Computed values

Formula	Symmetry	Theory	Result
Sn2GaPt2RhY3	Amm2	r²SCAN	states at the Fermi level per eV per atom of its element (Sn 5p) 0.39
Sc2Ag	I4/mmm	r²SCAN	calculated band gap 0.00 eV
Ca2AuP	R3m	r²SCAN+rVV10	hole mass (in the ab plane) 2.7 m_e; hole mass (along c) 0.92 m_e
TcPaO5	C2/c	r²SCAN	electrons per atom (filled shells, Pa 6d) 1.5; band centre from the Fermi level (filled shells, Pa 6d) -4.54 eV; electrons per atom (filled shells, Pa 5f) 1.5; band centre from the Fermi level (filled shells, Pa 5f) -3.23 eV; electrons per atom (filled shells, Tc 4d) 4.5; band centre from the Fermi level (filled shells, Tc 4d) -4.46 eV
stannite HgCu2GeS4	-	r²SCAN shifted to the HSE06 gap	refractive index at 589 nm (across c) 3.14; refractive index at 589 nm (along c) 3.19
La5TeS4	Immm	r²SCAN+rVV10	bulk modulus 80 GPa
AuTa8	I4/mmm	r²SCAN	unscreened plasma energy of free electrons 4.62 eV; least unscreened plasma energy over polarisations 3.93 eV; lowest plasmon 21.31 eV; plasmonic quality −ε1/ε2 at 633 nm 0.28; sunlight absorbed by an opaque piece 36 %; daylight through a 10 nm film 22 %
VTi2O6	P42/mnm	r²SCAN+U	distance to the next valence band of its spin 0.00 eV
Co5NbSc2B2	P4/mbm	r²SCAN	resistivity times mean free path along worst axis 35.8 ×10⁻¹⁶ Ω m²; spin polarisation of current 76 %
Ni6FeMo	P4/mmm	r²SCAN	wavelength (dip in reflectance) 450 nm; reflectance (dip in reflectance) 65 %
Sb2TeSe2	R3m	r²SCAN shifted to the HSE06 gap+SOC	calculated onset above band gap 0.10 eV; onset of direct absorption at 10 per μm 1.01 eV; direct absorption at 589 nm 70 per μm; efficiency of an ideal solar cell 0.5 μm thick by direct absorption 5.2 %
Sr2AmOsO6	P21/c	r²SCAN	mean Bader basin volume (Sr) 16.6 Å³; mean Bader basin volume (Am) 16.5 Å³; mean Bader basin volume (Os) 11.0 Å³; mean Bader basin volume (O) 13.6 Å³
NbGa4O8	C2/m	r²SCAN	electrons per atom (filled shells, Ga 4s) 0.5; band centre from the valence band top (filled shells, Ga 4s) -9.22 eV; electrons per atom (filled shells, Ga 4p) 0.7; band centre from the valence band top (filled shells, Ga 4p) -7.05 eV; electrons per atom (filled shells, Nb 4d) 2.8; band centre from the valence band top (filled shells, Nb 4d) -5.22 eV
BiSc4P3	P63/mmc	r²SCAN	reflectance (450 nm) 41 %; reflectance (550 nm) 43 %; reflectance (633 nm) 43 %; reflectance (650 nm) 44 %
NbTiBa2S6	R-3m	r²SCAN	field gradient Vzz (Ti) -3.49 ×10²¹ V/m²; field gradient's asymmetry (Ti) 0.00; quadrupole coupling size (Ti) 20.8 MHz; highest NQR line (Ti) 4.47 MHz
C18H12BeN2O2S2	Aea2	r²SCAN+rVV10	quadrupole coupling size (Be) 0.352 MHz; highest NQR line (Be) 0.177 MHz; field gradient Vzz (O) 13.7 ×10²¹ V/m²; field gradient's asymmetry (O) 0.57; quadrupole coupling size (O) 8.47 MHz; highest NQR line (O) 2.41 MHz
BiSnPd2La	P4/nmm	r²SCAN	mean Bader charge (La) 1.58 e; mean Bader charge (Pd) -0.79 e; mean Bader charge (Sn) 0.17 e; mean Bader charge (Bi) -0.17 e
Ni4TbSi	Cmmm	r²SCAN	elastic constant (C11) 258 GPa; elastic constant (C12) 104 GPa; elastic constant (C13) 115 GPa; elastic constant (C22) 284 GPa; elastic constant (C23) 119 GPa; elastic constant (C33) 321 GPa
hexagonal GaMn3	-	r²SCAN	quadrupole coupling size (Ga) 3.74 MHz; highest NQR line (Ga) 2.06 MHz
TaZrO4	I41md	r²SCAN	volume 12.3 Å³ per atom
HgKCsO2	I4mm	r²SCAN	electrons per atom (filled shells, Cs 5p) 5.9; band centre from the valence band top (filled shells, Cs 5p) -7.38 eV; electrons per atom (filled shells, K 3p) 6.0; band centre from the valence band top (filled shells, K 3p) -13.34 eV; electrons per atom (filled shells, Hg 5d) 9.6; band centre from the valence band top (filled shells, Hg 5d) -6.49 eV
AuPd2Sr6	P-31m	r²SCAN	resistivity times mean free path along worst axis 44.5 ×10⁻¹⁶ Ω m²
TbNiC2	Amm2	r²SCAN	resistivity times mean free path along worst axis 54.6 ×10⁻¹⁶ Ω m²
ZrCe2Sr3As6	C2/m	r²SCAN+rVV10	electron mass (at 16° from the normal to the ab plane) 12 m_e; electron mass (along b) 16 m_e; electron mass (at 16° from a) 17 m_e
Li2C2N8·2H2O	P-1	r²SCAN+rVV10	elastic constant (C24) 0.2 GPa; elastic constant (C25) -9.1 GPa; elastic constant (C26) 5.5 GPa; elastic constant (C34) 5.0 GPa; elastic constant (C35) -22.2 GPa; elastic constant (C36) 0.3 GPa
Rb2KPu3O12	R-3m	HSE	calculated least direct gap 2.56 eV
AlInK2Se4	I-4	r²SCAN+rVV10 shifted to the HSE06 gap	refractive index at 589 nm (across c) 2.38; refractive index at 589 nm (along c) 2.23
C13H14FNO2S2Si	P-1	r²SCAN+rVV10	energy above hull 390 meV/atom; cohesive energy 4.71 eV/atom; density 1.47 g/cm³
InPt2ScSr	I-4m2	r²SCAN	volume 22.9 Å³ per atom
C13H16O4S2	P21	r²SCAN+rVV10	mean Bader basin volume (C) 10.4 Å³; mean Bader basin volume (H) 6.4 Å³; mean Bader basin volume (O) 19.0 Å³; mean Bader basin volume (S) 6.8 Å³
SrCaAl2Si2	P-3m1	r²SCAN	interband ε2 (3 eV) 14; interband ε2 (5 eV) 6.7
Pb2MgWO6	Pnma	r²SCAN	gap slope with pressure -10.4 meV/GPa; calculated gap slope with log volume 1.00 eV; calculated least direct gap slope with log volume 1.00 eV; hydrostatic bulk modulus 95.6 GPa